According to rSCAN, monoclinic Mg₂GeSiN₄ (Pc) (+2% uniaxial strain along [100], other dimensions held) has a calculated E_gap of 4.01 eV. At the r2SCAN meta-GGA level, GeBi3SbTe7 (P3m1) (-1.5% biaxial strain in the (0001) plane) shows a calculated E_gap of 0.52 eV. At the HSE06@PBE level, rhombohedral Ru₄GeSi₃ (R3) (+1.5% uniaxial strain along [0001], other dimensions held) (remark: doubtful: the step to a band edge, which was taken from another method's bands, may not hold here) shows a calculated E_gap of 0.24 eV. At the r2SCAN meta-GGA level, trigonal PbSi₃C₃Sn (P3m1) shows a calculated E_gap of 0.00 eV.